Calculated properties

Within r2SCAN, NaMgCd3P3 (Cm) is found to have an electron DOS mass of 0.09 m_0, a minimum directional electron effective mass of 0.08 m_0, a m*e along the heaviest axis of 0.11 m_0, an energy separation to the next conduction band at the CBM of 1.58 eV, a valence-band DOS effective mass of 0.72 m_0 and an effective hole mass mh* along the direction of smallest mass of 0.15 m_0.
Within r2SCAN+rVV10, PbNbNBr4 (C2) is found to have an electron DOS mass of 3.46 m_0, a minimum directional electron effective mass of 0.36 m_0, an energy separation to the next conduction band at the CBM of 1.84 eV, a valence-band DOS effective mass of 2.22 m_0, an effective hole mass mh* along the direction of smallest mass of 0.17 m_0 and a hole effective mass in the heaviest direction of 36.63 m_0.
In4Nb2O7 (P-3m1) was studied in r2SCAN, where its electron DOS mass equals 0.71 m_0, its minimum directional electron effective mass equals 0.37 m_0, its m*e along the heaviest axis equals 0.68 m_0, its energy separation to the next conduction band at the CBM equals 1.00 eV, its valence-band DOS effective mass equals 0.74 m_0 and its effective hole mass mh* along the direction of smallest mass equals 0.50 m_0.
BeB2CN4 (Cm) was studied in r2SCAN+rVV10, where its electron DOS mass equals 1.33 m_0, its minimum directional electron effective mass equals 0.49 m_0, its m*e along the heaviest axis equals 3.16 m_0, its energy separation to the next conduction band at the CBM equals 2.09 eV, its valence-band DOS effective mass equals 4.92 m_0 and its effective hole mass mh* along the direction of smallest mass equals 0.79 m_0.
CaGaSnH (P3m1) was studied in r2SCAN+rVV10, where its electron DOS mass equals 0.64 m_0, its minimum directional electron effective mass equals 0.23 m_0, its m*e along the heaviest axis equals 0.34 m_0, its energy separation to the next conduction band at the CBM equals 1.94 eV, its valence-band DOS effective mass equals 0.31 m_0 and its effective hole mass mh* along the direction of smallest mass equals 0.12 m_0.
Within r2SCAN+rVV10, Y₂O₂Te (I4/mmm) is found to have an electron DOS mass of 3.70 m_0, a minimum directional electron effective mass of 1.08 m_0, an energy separation to the next conduction band at the CBM of 1.49 eV, a valence-band DOS effective mass of 2.82 m_0, an effective hole mass mh* along the direction of smallest mass of 0.31 m_0 and a hole effective mass in the heaviest direction of 5.77 m_0.
BaCaS₂ (R3̄m) was studied in r2SCAN, where its electron DOS mass equals 1.09 m_0, its minimum directional electron effective mass equals 0.45 m_0, its m*e along the heaviest axis equals 0.45 m_0, its energy separation to the next conduction band at the CBM equals 3.44 eV, its valence-band DOS effective mass equals 0.92 m_0 and its effective hole mass mh* along the direction of smallest mass equals 0.78 m_0.
alpha-Cs3Sb2Cl9 (P-3m1) was studied in r2SCAN+rVV10, where its electron DOS mass equals 2.58 m_0, its minimum directional electron effective mass equals 0.63 m_0, its m*e along the heaviest axis equals 0.98 m_0, its energy separation to the next conduction band at the CBM equals 0.22 eV, its valence-band DOS effective mass equals 1.06 m_0 and its effective hole mass mh* along the direction of smallest mass equals 0.52 m_0.